DFT (PBEsol) run on HfMnIr2 (space group Pmmm), neutral Hf vacancy, 32-atom cell finished: electronic DOS in a window of about ±0.4 eV centered on the Fermi energy = 0.606 states/eV per atom, total spin magnetic moment of the cell = 0.001 μB, largest local spin magnetic moment μ_spin = 3.424 μB
PBEsol+DMFT run on Co5Ag3 (space group P2/m), neutral Co vacancy (site 2 of 3), 32-atom cell finished: maximum PM-phase persistent d-shell moment = 1.356 μB, largest instantaneous d-electron local moment = 1.773 μB
DFT (PBEsol) run on triclinic OsW3S4 (space group #2) finished: bulk elastic modulus = 182 GPa
SevenNet-0 (machine-learned potential) run on SnGe6Si9 (space group Pm), P substituting for Si (site 1 of 9), 1 in 18 finished: substitution energy = -0.2 eV
DFT (PBEsol) run on hexagonal FeMn3Hf2 (space group #194) finished: volume = 13 Å3/atom
r2SCAN meta-GGA run on KMg2Cd2As3 (space group R-3m), (11-20) surface, 11.0 Å film finished: ionization potential (IP) = 4.5 eV
DFT (PBEsol) run on Al7Mg2Ca3, (100)-cut slab, about 14 Å thick (on the ordered crystal's own axes), with Cd for the outermost Al (remark: doubtful: a label or description may not fit the structure that was computed) finished: vertical height h between the lowest and highest atoms = 12.70 Å, first-neighbor distance from a substitutional site to the film's host atoms = 2.852 Å
DFT (PBEsol) run on NpH2 (space group Fm-3m) (remark: not the ground state) finished: computed band-gap energy = 0.0 eV
DFT-LDA run on MgZn3S2Se2 (space group P3m1), neutral Zn interstitial, 64-atom cell finished: computed maximum gap around the Fermi energy = 0.301 eV, computed ε(lowest unoccupied) − ε(highest occupied) = 0.000 eV
HSE06 hybrid DFT run on orthorhombic TiAlScO5 (space group #36), fluorine-on-oxygen substitution (site 4 of 5), 1 in 30 finished: substitution energy = -0.3 eV
r2SCAN+SOC run on tetragonal AuPd5As (space group #123) finished: electronic DOS in a window of about ±0.4 eV centered on the Fermi energy = 0.498 states/eV per atom
r2SCAN meta-GGA run on Ba3SiO5 (space group I4/mcm), Co substituting for Si, 1 in 4 finished: total spin magnetic moment of the cell = 5 μB, largest local spin magnetic moment μ_spin = 3.013 μB
HSE12s run on orthorhombic CdRb2FCl3 (space group #71) finished: computed min. direct gap = 5.460 eV
HSE06 hybrid DFT run on CaMnIn4Se8 (space group R3m), S substituting for Se (next to 4 In), 1 in 16 (remark: doubtful: it includes the strain energy of another functional's geometry) finished: substitution energy = 0.1 eV
r2SCAN meta-GGA run on tetragonal Au5Ba2Rb13Br10 (space group #79), far pair finished: shortest Ba–Ba distance = 6.904 Å
WC run on WSnO4 (space group P213), In substituting for Sn, 1 in 4 finished: total spin magnetic moment of the cell = 1 μB, largest local spin magnetic moment μ_spin = 0.282 μB